{"formula": "AuAg12Sn3", "sg": "Amm2", "xc": "DFT-r2SCAN", "lattice constant a [Å]": 4.805, "lattice constant b [Å]": 11.94, "lattice constant c [Å]": 10.28}
{"formula": "Ba2CuO2F2", "sg": "I4/mmm", "xc": "DFT-r2SCAN", "lattice constant a [Å]": 3.913, "lattice constant c [Å]": 14.61, "density [g/cm³]": 6.062, "mean distance to the nearest neighbour [Å]": 2.385, "mean distance from Cu to its 4 nearest neighbours [Å]": 1.956}
{"formula": "GaAs", "case": "Cl dopant on an As site (Cl_As), 1 in 27", "xc": "DFT-r2SCAN", "lattice constant a [Å]": 5.701, "mean distance from the doped site to its 4 nearest neighbours [Å]": 2.707, "change in volume per atom [%]": 1.832}
{"formula": "Hf5Fe4Pd", "sg": "P4/mmm", "xc": "DFT-r2SCAN", "lattice constant a [Å]": 3.100, "lattice constant c [Å]": 16.42, "density [g/cm³]": 12.86, "mean distance to the nearest neighbour [Å]": 2.721, "shortest distance between two atoms [Å]": 2.698}